Calculated properties

1. Zn2AuMgSe4 (I-42m), +2.4% biaxial strain in the (001) plane, other dimensions held: r2SCAN+SOC density of states N(E) averaged over approximately EF ± 0.2 eV 0.677 states/eV per atom, strain energy 9.846 meV atom⁻¹, mean in-plane stress σ∥ (positive = tensile) 2.573 GPa
2. Nb2SnO6 (C2/c), -2.4% uniaxial strain along [100]: DFT-r2SCAN wavenumber of the lowest-lying optical phonon at the Brillouin zone centre (negative if imaginary) 57.28 1/cm, average high-frequency dielectric constant 6.256, mean long-wavelength refractive index 2.501
3. PbSn3Co2 (Fmm2), at 6 GPa: r2SCAN+SOC atomic volume 17.7 Å^3/atom
4. L12 Rh3Ta, +6.75% shear strain between [110] and [001]: rSCAN density of states N(E) averaged over approximately EF ± 0.2 eV 0.529 states/eV per atom, average Fermi velocity 5.348 10⁵ m/s, strain energy 41.43 meV atom⁻¹, τ_shear 13.31 GPa
5. HgRh2Ca2 (Immm): r2SCAN+SOC density of states N(E) averaged over approximately EF ± 0.2 eV 0.586 states/eV per atom
6. AlGa4N4P (Cm): evGW0@r2SCAN computed energy gap 1.39 eV
7. NaLi2BiI6 (R3), +1.5% biaxial strain in the (0001) plane: DFT-PBEsol wavenumber of the lowest-lying optical phonon at the Brillouin zone centre (negative if imaginary) 37.18 1/cm, average high-frequency dielectric constant 5.153, mean long-wavelength refractive index 2.270, Δn (ne − no) -0.025
8. Pb2BiNbO6 (C2/m): DFT-PBEsol E_form -1.76 eV per atom
9. Al2CuIrMo2 (F222): DFT-PBEsol intrinsic resistivity at 300 K 36.1 μΩ cm
10. CdMg3TeSSe2 (Amm2): DFT-r2SCAN me* 0.21 m_0
11. NbTa2VC4 (P4/mmm): DFT-PBEsol E_form -0.60 eV per atom
12. PbS (P21/m): DFT-r2SCAN unit-cell parameter a 5.943 Å, unit cell dimension b 4.012 Å, lattice parameter c 10.16 Å, mass density 6.559 g/cc, mean nearest-neighbour distance 2.725 Å, β angle of the conventional unit cell 90.16 degrees; vs experimental value: PbS (cubic, Fm-3m): density 7.6 g/cm³ (298 K)
13. BaCaZnBi2 (Cmc21), +0.5% biaxial strain in the (001) plane: HSE12 computed min. direct gap 0.606 eV
14. WTaAl6 (C2/m): DFT-r2SCAN atomic volume 15.3 Å^3/atom
15. AlZnV4N2 (P-6m2): rVV10 E_form -0.72 eV per atom
16. IrAgK2Cl6 (P-3m1), -0.5% uniaxial strain along [1-100]: DFT (LDA) atomic volume 24.8 Å^3/atom